Simulation summary

EuFCl (space group P4/nmm); PBEsol+SOC (remark: doubtful: the gap is so narrow that the bands may be inverted); electron effective mass 1.07 electron masses
Al2SeS (space group R3m); r2SCAN+D3(BJ); electron effective mass 0.50 electron masses
HgCd3Zn4Te8 (space group R3m), +3.6% shear strain between [0001] and [1-100]; DFT-r2SCAN; electron effective mass 0.08 electron masses
HfSn3O8 (space group #21); WC; electron effective mass 0.31 electron masses
K2Se5 (space group #12); DFT-HSE06; electron effective mass 0.54 electron masses
Ga4PAs3 (space group #38); DFT-r2SCAN; electron effective mass 0.08 electron masses; vs experiment: GaP0.25As0.75 (alloy, F-43m): electron mass = 0.15 m_e (5.7e+18 carriers per cm³, 300 K, n-type, reflectivity and Faraday rotation)
Rb2PbSn2Se4 (space group #12); DFT-HSE06 (remark: doubtful); electron effective mass 0.31 electron masses
cuprite (Cu2O), sheared by +6.75% between the [110] and [001] axes; PBEsol+D3; electron effective mass 0.95 electron masses; vs experiment: unstrained Cu2O (Pn-3m): electron mass = 0.96 m_e
CsRb3P2Br10 (space group #25), P = 1.5 GPa; optB88-vdW (remark: doubtful); electron effective mass 0.57 electron masses
Pb4SnSTe4 (space group #107); r2SCAN+rVV10 (remark: doubtful: the gap is so narrow that the bands may be inverted); electron effective mass 0.27 electron masses
elpasolite Cs2KGaF6; DFT-PBEsol; electron effective mass 0.48 electron masses
Cs3Rb2CuBiSb (space group R3m), at 4 GPa; DFT-HSE06; electron effective mass 0.47 electron masses
C7H4F2Se (space group #11), P = 1 GPa; rVV10 (remark: doubtful: the cell isn't fully relaxed); electron effective mass 1.13 electron masses
AgCuAl2S4 (space group I-42m), +1.5% biaxial strain in the (001) plane; DFT-HSE06; electron effective mass 0.25 electron masses
C10H10Cl2HgN6O2 (space group #2); rVV10 (remark: doubtful); electron effective mass 4.64 electron masses
BaSrO4 (space group #12), P = 12 GPa; DFT-PBEsol; electron effective mass 0.54 electron masses
BeAs2 (space group #15), ε_biax = -0.8% in the (001) plane; DFT-PBEsol (remark: doubtful: the gap is so narrow that the bands may be inverted); electron effective mass 0.38 electron masses
Cd3Zn3SSe5 (space group #156); mTASK; electron effective mass 0.18 electron masses
LiAg2TaSe4 (space group #82), -4.5% [100] uniaxial strain, lateral dimensions fixed; DFT-PBEsol (remark: doubtful); electron effective mass 0.74 electron masses
Ti4Co3IrP4 (space group #215); DFT-r2SCAN; electron effective mass 2.08 electron masses
C6H11NO2 (space group #2), +1.5% [010] uniaxial strain, lateral dimensions fixed; HSE06+D3(BJ) (remark: doubtful: a label or description may not fit the structure that was computed); electron effective mass 2.03 electron masses
CdZn5Se4Te2 (space group #157), ε_biax = -1.6% in the (0001) plane; GLLB-SC; electron effective mass 0.11 electron masses
In2GeS5 (space group P1); PBEsol+D3; electron effective mass 0.30 electron masses
C4Cl3CoO4Ge (space group R3), at 1 GPa; HSE06+D3(BJ); electron effective mass 2.01 electron masses
Mg2Cd5Te7 (space group R3m), +1.5% biaxial strain in the (0001) plane; DFT-r2SCAN; electron effective mass 0.12 electron masses
Ca3V2O8 (space group #12), uniaxial strain ε = -0.75% along [010]; DFT-r2SCAN; electron effective mass 2.10 electron masses
AuGaBrI3 (space group #1); r2SCAN+D3(BJ) (remark: doubtful: this method may have relaxed the cell to another structure than the given one); electron effective mass 0.79 electron masses
Cs2AuP (space group #63); SG4; electron effective mass 0.36 electron masses
Al5GaP5As (space group #25), sheared by +6.75% between the [001] and [010] axes; GLLB-SC; electron effective mass 0.34 electron masses
Ga2Al4P3As3 (space group #6), -1.5% biaxial strain in (001), no Poisson relaxation; DFT-r2SCAN; electron effective mass 0.33 electron masses
Ge6SnSi3C6 (space group #6), +2% biaxial strain in (001), no Poisson relaxation; DFT-PBEsol (remark: doubtful: the gap is so narrow that the bands may be inverted); electron effective mass 0.55 electron masses
In2Al3AsSb4 (space group #8); PBEsol+D3(BJ); electron effective mass 0.04 electron masses